formula & space group & system & method & remark & result \\
\hline
molybdenite (MoS$_2$) & P6$_3$/mmc & I substitutional on S (IS) & DD-RSH-CAM & - & nearest-neighbor I-Mo distance (charge state 0) 2.73 Å; displacement of I from the lattice site in charge state 0 0.41 Å; nearest-neighbor I-Mo distance (charge state -1) 2.82 Å; displacement of I from the lattice site in charge state -1 0.45 Å \\
amorphous SiO$_2$ film surface with an areal OH density of 4.1/nm² & - & reaction O-H* + Hf(OtBu)4 → O-Hf(OtBu)3* + tBuOH (Hf(OtBu)4 = tetrakis(tert-butoxo)hafnium) at a full inhibitor layer of trimethoxy(propyl)silane (bound by Si(nPr)(OMe)3 + H* → SiC5H13O2* + CH4O; 2.8 per nm²), less one molecule per cell,, 1.45 nm² supercell & r2SCAN+rVV10 & not checked against measurements; crowded by its periodic images; one patch of a glass that a learned potential made; the slab has a lower form & activation barrier from the adsorbed state 1.53 eV \\
monoclinic InGaZnO$_4$ & P2/m & vacancy on the O sublattice complexed with antisite Zn on the Ga sublattice (VO–ZnGa), Ga and Zn ordered in rows, charge +1, on the O site with 2 Ga at 1.88 to 2.15 Å and 2 Zn at 1.97 Å, atom: Zn with 4 O at 1.92 to 2.13 Å, 2.2 Å from the defect & r2SCAN & - & ground-state Bader charge of Zn 1.28 e; change in Zn Bader charge relative to the perfect crystal -0.05 e \\
one Ir atom on defect-free freestanding single-layer InSe & - & - & HSE06+rVV10 on r2SCAN+rVV10 geometries & not checked against measurements & through-sheet diffusion barrier from the deepest site 2.29 eV \\
zincblende AlAs & - & Cu at an interstitial site (Cu$_{\mathrm{i}}$) & DD-RSH-CAM & a lower state may be missing; this method missed its lab check & most positive thermodynamically stable charge state 1 e; lower limit of the stable charge states 0.00 e \\
hydroxylated monoclinic HfO$_2$(-111) with terminal OH, bridging OH and H$_2$O densities of 2.3, 2.3 and 2.3 nm⁻² respectively & - & band of the Hf-O stretch of OH bonded to Hf (3 modes per cell), cell area 1.3 nm² & PBEsol & such values missed their lab check in r2SCAN+rVV10; less sure, as it couples to atoms that were held & ω$_{harm}$ (intensity-weighted mean) 465 cm⁻¹ \\
NH3 adsorbed on β-Si3N4(10-10) with 4.5 NH2 and 4.5 NH per nm² & - & coverage 0.76 per nm², intact & r2SCAN+rVV10 & - & length of the shortest N-H···N H-bond, measured from the surface H atom to the acceptor 2.12 Å; largest change in N-H bond length on adsorption 0.006 Å \\
0.25 ML O(fcc)/Ir(111)-(2×2) & - & surface Ir atom (bonded to 9 Ir, and to C of the adsorbate; 1.2 Å below the adsorbate-free surface's top heavy atom) beside intact adsorbed aniline, 0.98 nm⁻² coverage & RPBE ΔSCF on r2SCAN+rVV10 geometries & its lab check passed, but had no case like this; a bond of the surface opens & iridium 4f7/2 electron binding energy below the Fermi level after calibration against a single experimental peak 60.39 eV; Ir 4f7/2 BE shift from the substrate signal -0.41 eV \\